Computed values

monoclinic Zr3Au4Ge4 (Pm, No. 6)
functional: DFT-r2SCAN
orbital-resolved DOS at E_F for Zr 4d (eV⁻¹ per Zr atom): 0.41
orbital-resolved DOS at E_F for Au 5d (eV⁻¹ per Au atom): 0.052
orbital-resolved DOS at E_F for Ge 4s (eV⁻¹ per Ge atom): 0.008
orbital-resolved DOS at E_F for Ge 4p (eV⁻¹ per Ge atom): 0.097

orthorhombic TiRhAu (Imm2, No. 44)
functional: DFT-r2SCAN
orbital-resolved DOS at E_F for Ti 3d (eV⁻¹ per Ti atom): 0.59
orbital-resolved DOS at E_F for Rh 4d (eV⁻¹ per Rh atom): 0.39
orbital-resolved DOS at E_F for Au 5d (eV⁻¹ per Au atom): 0.045